Calculated properties

PBEsol predicts that monoclinic ordered In0.25Ga0.75S [Pm] has an avg. distance from In to its 4 NNs of 2.551 Å and an avg. distance from Ga to its 4 NNs of 2.393 Å.
PBEsol gives monoclinic GaInAlAs3 [Cc] an avg. distance from In to its 4 NNs of 2.619 Å and an avg. distance from Al to its 4 NNs of 2.463 Å.
PBEsol gives monoclinic In2Al3As3Sb2 [Cm] an avg. distance from In to its 4 NNs of 2.659 Å and an avg. distance from Al to its 4 NNs of 2.578 Å.
PBEsol predicts that Al3In3SbAs4P [Cm] has an avg. distance from In to its 4 NNs of 2.631 Å and an avg. distance from Al to its 4 NNs of 2.496 Å.
PBE gives monoclinic Al2InScN4 [Pm] an avg. distance from In to its 4 NNs of 2.165 Å and an avg. distance from Sc to its 4 NNs of 2.103 Å.
PBE predicts that In8P6AsSb [Cm] has an avg. distance from In to its 4 NNs of 2.631 Å.
PBEsol gives AlInGa2P3As [Pm] an avg. distance from In to its 4 NNs of 2.515 Å and an avg. distance from Al to its 4 NNs of 2.415 Å.
PBE predicts that orthorhombic Al2GaInP3As [Pmm2] has an avg. distance from In to its 4 NNs of 2.560 Å.
r2SCAN predicts that orthorhombic thallium indium disulfide [I222] has an avg. distance from In to its 4 NNs of 2.915 Å.
PBE gives monoclinic GaIn3AlP5 [Pm] an avg. distance from In to its 4 NNs of 2.554 Å and an avg. distance from Al to its 4 NNs of 2.410 Å.
PBEsol gives orthorhombic Ga2In3P2As3 [Imm2] an avg. distance from In to its 4 NNs of 2.589 Å.
PBEsol predicts that monoclinic Ga3In2AlAs6 [Cm] has an avg. distance from In to its 4 NNs of 2.600 Å and an avg. distance from Al to its 4 NNs of 2.446 Å.
PBE predicts that monoclinic Ga4InAlSb6 [Cm] has an avg. distance from In to its 4 NNs of 2.839 Å and an avg. distance from Al to its 4 NNs of 2.710 Å.
PBEsol gives MgInPO5 [P21/c] an avg. distance from In to its 4 NNs of 2.108 Å.
r2SCAN predicts that monoclinic In7AlP3As2Sb3 [Pm] has an avg. distance from In to its 4 NNs of 2.678 Å and an avg. distance from Al to its 4 NNs of 2.573 Å.
r2SCAN gives orthorhombic BAlIn2Sb2As2 [Amm2] an avg. distance from In to its 4 NNs of 2.707 Å.
r2SCAN predicts that InGa3AlP2As3 [Cm] has an avg. distance from In to its 4 NNs of 2.571 Å and an avg. distance from Ga to its 4 NNs of 2.428 Å.
PBE+D3(BJ) predicts that monoclinic Ga2In3AlSe4S2 [Cm] has an avg. distance from In to its 4 NNs of 2.656 Å and an avg. distance from Al to its 4 NNs of 2.412 Å.
PBEsol predicts that Al3In3Ga2N8 [Cm] has an avg. distance from In to its 4 NNs of 2.113 Å and an avg. distance from Al to its 4 NNs of 1.923 Å.
PBEsol predicts that orthorhombic Al2GaInAs2Sb2 [Fmm2] has an avg. distance from In to its 4 NNs of 2.718 Å.
r2SCAN gives AlIn5P3As3 [Cm] an avg. distance from In to its 4 NNs of 2.590 Å and an avg. distance from Al to its 4 NNs of 2.471 Å.
PBEsol gives monoclinic GaIn3PSb3 [Cm] an avg. distance from In to its 4 NNs of 2.754 Å and an avg. distance from Ga to its 4 NNs of 2.604 Å.
PBEsol predicts that HgAlInTe4 [C2] has an avg. distance from In to its 4 NNs of 2.809 Å.
r2SCAN predicts that monoclinic InAl3P2AsSb [Pm] has an avg. distance from In to its 4 NNs of 2.599 Å and an avg. distance from Al to its 4 NNs of 2.489 Å.